First-principles data

Compound	Method	a_iso(¹³C) at C1 [MHz]	Number of nuclear spins usable as memories per center	FID time T2* [µs]	Hahn-echo coherence time T2 [ms]
negatively charged NV center in diamond at a strain of (−1%, −1%, +0.5%) and a ¹³C abundance of 3.55%	VASP (PBE) and PyCCE	100	1.06	0.874	0.278